1. gas-phase abstraction Rh(EtCp)(chd) + OH → Rh(cyclo[C(CHCH3)CHCHCHCH])(chd) + H2O, chd: 1,3-cyclohexadiene: PW6B95-D3(BJ)//ωB97X-D3(BJ) (remark: the same calculation in ωB97M-V missed its lab check on transition metals' reaction enthalpies) 298 K reaction enthalpy -124.5 kJ mol⁻¹
2. the gas-phase ligand exchange MoO2(C2H5)Cl + Zn(C2H5)2 → MoO2(C2H5)2 + Zn(C2H5)Cl: r2SCAN-D4//ωB97X-D3(BJ) (remark: not checked against measurements) 298 K reaction enthalpy -23.8 kJ mol⁻¹
3. exchange reaction In(C2H5)F2(g) + Zn(C2H5)2(g) → In(C2H5)2F(g) + Zn(C2H5)F(g): PBE0-D3(BJ)//ωB97X-D3(BJ) (remark: not checked against measurements) 298 K reaction enthalpy -34.0 kJ mol⁻¹
4. the gas-phase protolysis PtH(MeCp)(CH3)2 + H2 → PtH2(MeCp)(CH3) + CH4: PW6B95-D3(BJ)//ωB97X-D3(BJ) (remark: the same calculation in ωB97M-V missed its lab check on transition metals' reaction enthalpies) 298 K reaction enthalpy -78.6 kJ mol⁻¹
5. exchange reaction MoHF5(g) + AlH3(g) → MoH2F4(g) + AlH2F(g): ωB97M-V//ωB97X-D3(BJ) (remark: not checked against measurements; a species has a lower, rearranged form) 298 K reaction enthalpy -141.5 kJ mol⁻¹, reaction free energy ΔG at 100 °C and 1 bar -148.2 kJ mol⁻¹, reaction free energy ΔG at 200 °C and 1 bar -150.0 kJ mol⁻¹, reaction free energy ΔG at 300 °C and 1 bar -151.9 kJ mol⁻¹, reaction free energy ΔG at 400 °C and 1 bar -153.8 kJ mol⁻¹
6. oxidative addition reaction Ir(CH2CHCH2)(CO)3 + H2O → IrH(CH2CHCH2)(OH)(CO)3 in the gas phase: r2SCAN-D4//ωB97X-D3(BJ) (remark: the same calculation in ωB97M-V missed its lab check on transition metals' reaction enthalpies) 298 K reaction enthalpy 64.4 kJ mol⁻¹
7. the gas-phase protolysis Rh(C2H4)2Cp + CH3CH2OH → Rh(CH3CH2O)(C2H4)2 + CpH: r2SCAN-D4//ωB97X-D3(BJ) (remark: the same calculation in ωB97M-V missed its lab check on transition metals' reaction enthalpies) 298 K reaction enthalpy 149.2 kJ mol⁻¹
8. bimolecular gas-phase abstraction step CH3 + SiH(CH3)3 → CH4 + Si(CH3)3: CCSD(T)//ωB97X-D3(BJ) 298 K reaction enthalpy -40.8 kJ mol⁻¹
9. exchange reaction WH3(O)F(g) + SiH4(g) → WH4(O)(g) + SiH3F(g): r2SCAN-D4//ωB97X-D3(BJ) (remark: not checked against measurements) 298 K reaction enthalpy 82.5 kJ mol⁻¹
10. exchange reaction Ga(CH3)F2(g) + Al(CH3)3(g) → Ga(CH3)2F(g) + Al(CH3)2F(g): PBE0-D3(BJ)//ωB97X-D3(BJ) (remark: not checked against measurements) 298 K reaction enthalpy -96.7 kJ mol⁻¹
11. the gas-phase ligand exchange Cu(dmap)2 + SiH2I2 → Cu(dmap)I + SiH2IOCH(CH2N(CH3)2)(CH3), dmap: 1-dimethylamino-2-propoxide: r2SCAN-D4//ωB97X-D3(BJ) (remark: not checked against measurements) 298 K reaction enthalpy -66.4 kJ mol⁻¹
12. gas-phase ligand exchange Cu(P(CH3)3)Cp + Al(CH3)3 → Cu(P(CH3)3)(CH3) + Al(CH3)2Cp: PW6B95-D3(BJ)//ωB97X-D3(BJ) (remark: not checked against measurements) 298 K reaction enthalpy 57.8 kJ mol⁻¹
13. homogeneous gas-phase protolytic reaction between B(CH3)(NH2)2 and NH3 producing B(NH2)3 and CH4: CCSD(T)//ωB97X-D3(BJ) 298 K reaction enthalpy -70.5 kJ mol⁻¹
14. gas-phase abstraction Al(N(CH3)2)3 + O → Al(CH3NCH2)(N(CH3)2)2 + OH: ωB97M-V//ωB97X-D3(BJ) 298 K reaction enthalpy -52.9 kJ mol⁻¹, reaction free energy ΔG at 100 °C and 1 bar -69.9 kJ mol⁻¹, reaction free energy ΔG at 200 °C and 1 bar -74.8 kJ mol⁻¹, reaction free energy ΔG at 300 °C and 1 bar -79.9 kJ mol⁻¹, reaction free energy ΔG at 400 °C and 1 bar -85.1 kJ mol⁻¹
15. the gas-phase ligand exchange PtF6 + In(CH3)3 → Pt(CH3)F5 + In(CH3)2F: PBE0-D3(BJ)//ωB97X-D3(BJ) (remark: not checked against measurements; a species has a lower, rearranged form; strong spin-orbit coupling is left out; a species is a high-lying triplet, not what would really form) 298 K reaction enthalpy -214.6 kJ mol⁻¹
16. the gas-phase protolysis TaCl5 + CH3C(O)OH → Ta(CH3C(O)O)Cl4 + HCl: PBE0-D3(BJ)//ωB97X-D3(BJ) (remark: the same calculation in ωB97M-V missed its lab check on transition metals' reaction enthalpies) 298 K reaction enthalpy -30.5 kJ mol⁻¹
17. exchange reaction SnH2(CH3)2(g) + AlH3(g) → SnH3(CH3)(g) + AlH2(CH3)(g): ωB97M-V//ωB97X-D3(BJ) (remark: not checked against measurements) 298 K reaction enthalpy -22.3 kJ mol⁻¹, reaction free energy ΔG at 100 °C and 1 bar -28.7 kJ mol⁻¹, reaction free energy ΔG at 200 °C and 1 bar -30.4 kJ mol⁻¹, reaction free energy ΔG at 300 °C and 1 bar -32.0 kJ mol⁻¹, reaction free energy ΔG at 400 °C and 1 bar -33.7 kJ mol⁻¹
18. the gas-phase ligand exchange ScCl3 + In(CH3)3 → Sc(CH3)Cl2 + In(CH3)2Cl: CCSD(T)//ωB97X-D3(BJ) (remark: not checked against measurements) 298 K reaction enthalpy 59.2 kJ mol⁻¹
19. gas-phase Ir(acac)(cod) + CH3CH2I oxidative addition yielding Ir(C2H5)(acac)(cod)I, acac: acetylacetonate, cod: 1,5-cyclooctadiene: ωB97M-V//ωB97X-D3(BJ) (remark: this method missed its lab check on transition metals' reaction enthalpies) 298 K reaction enthalpy -52.5 kJ mol⁻¹, reaction free energy ΔG at 100 °C and 1 bar 22.8 kJ mol⁻¹, reaction free energy ΔG at 200 °C and 1 bar 43.2 kJ mol⁻¹, reaction free energy ΔG at 300 °C and 1 bar 63.5 kJ mol⁻¹, reaction free energy ΔG at 400 °C and 1 bar 83.7 kJ mol⁻¹
20. the gas-phase ligand exchange NbF5 + Ga(CH3)3 → Nb(CH3)F4 + Ga(CH3)2F: CCSD(T)//ωB97X-D3(BJ) (remark: not checked against measurements) 298 K reaction enthalpy 28.8 kJ mol⁻¹
21. the gas-phase ligand exchange WH2(CH3)4 + SiH4 → WH3(CH3)3 + SiH3CH3: CCSD(T)//ωB97X-D3(BJ) (remark: not checked against measurements) 298 K reaction enthalpy -51.7 kJ mol⁻¹
22. homogeneous gas-phase protolytic reaction between RuF5 and CH3OH producing Ru(CH3O)F4 and HF: ωB97M-V//ωB97X-D3(BJ) (remark: this method missed its lab check on transition metals' reaction enthalpies) 298 K reaction enthalpy -71.2 kJ mol⁻¹, reaction free energy ΔG at 100 °C and 1 bar -64.5 kJ mol⁻¹, reaction free energy ΔG at 200 °C and 1 bar -62.7 kJ mol⁻¹, reaction free energy ΔG at 300 °C and 1 bar -61.1 kJ mol⁻¹, reaction free energy ΔG at 400 °C and 1 bar -59.7 kJ mol⁻¹
23. homogeneous gas-phase protolytic reaction between Al(C2H5)3 and CH3CH2OH producing Al(CH3CH2O)(C2H5)2 and C2H6: r2SCAN-D4//ωB97X-D3(BJ) 298 K reaction enthalpy -158.2 kJ mol⁻¹
24. homogeneous gas-phase protolytic reaction between SiHClI2 and HCl producing SiCl2I2 and H2: PW6B95-D3(BJ)//ωB97X-D3(BJ) 298 K reaction enthalpy -75.8 kJ mol⁻¹
25. homogeneous gas-phase protolytic reaction between Mo(OH)Cl4 and H2O producing Mo(OH)2Cl3 and HCl: PBE0-D3(BJ)//ωB97X-D3(BJ) (remark: the same calculation in ωB97M-V missed its lab check on transition metals' reaction enthalpies) 298 K reaction enthalpy 0.8 kJ mol⁻¹
26. homogeneous gas-phase protolytic reaction between WH3Br2 and H2 producing WH4Br and HBr: PBE0-D3(BJ)//ωB97X-D3(BJ) (remark: the same calculation in ωB97M-V missed its lab check on transition metals' reaction enthalpies; strong spin-orbit coupling is left out) 298 K reaction enthalpy 146.8 kJ mol⁻¹
27. gas-phase ligand exchange via proton transfer ZrCl4 + (CH3)3CNH2 → Zr((CH3)3CNH)Cl3 + HCl: PW6B95-D3(BJ)//ωB97X-D3(BJ) (remark: the same calculation in ωB97M-V missed its lab check on transition metals' reaction enthalpies) 298 K reaction enthalpy 60.3 kJ mol⁻¹
28. gas-phase ligand exchange Co(Me-amd)2 + SiH2Cl2 → Co(Me-amd)Cl + SiH2ClN(C(CH3)(NCH3))(CH3), Me-amd: N,N'-dimethylacetamidinate: PW6B95-D3(BJ)//ωB97X-D3(BJ) (remark: not checked against measurements) 298 K reaction enthalpy -27.6 kJ mol⁻¹
29. the gas-phase protolysis InH(CH3)2 + H2 → InH2(CH3) + CH4: CCSD(T)//ωB97X-D3(BJ) 298 K reaction enthalpy -32.0 kJ mol⁻¹
30. gas-phase protolysis Ti(N(CH3)2)3Cp + N2H4 → Ti(N(CH3)2)3(NH2NH) + CpH: PW6B95-D3(BJ)//ωB97X-D3(BJ) (remark: the same calculation in ωB97M-V missed its lab check on transition metals' reaction enthalpies) 298 K reaction enthalpy 53.8 kJ mol⁻¹
31. gas-phase protolysis Sc(Me-amd)3 + CH3OH → Sc(Me-amd)2(CH3O) + HMe-amd, HMe-amd: N,N'-dimethylacetamidine, Me-amd: N,N'-dimethylacetamidinate: r2SCAN-D4//ωB97X-D3(BJ) (remark: the same calculation in ωB97M-V missed its lab check on transition metals' reaction enthalpies) 298 K reaction enthalpy 1.8 kJ mol⁻¹
32. gas-phase oxidative addition Ru(tmm)(CO)2 + Cl2 → Ru(tmm)Cl2(CO)2, tmm: trimethylenemethane: ωB97M-V//ωB97X-D3(BJ) (remark: this method missed its lab check on transition metals' reaction enthalpies; a species has a lower, rearranged form) 298 K reaction enthalpy -186.4 kJ mol⁻¹, reaction free energy ΔG at 100 °C and 1 bar -128.6 kJ mol⁻¹, reaction free energy ΔG at 200 °C and 1 bar -112.8 kJ mol⁻¹, reaction free energy ΔG at 300 °C and 1 bar -97.2 kJ mol⁻¹, reaction free energy ΔG at 400 °C and 1 bar -81.6 kJ mol⁻¹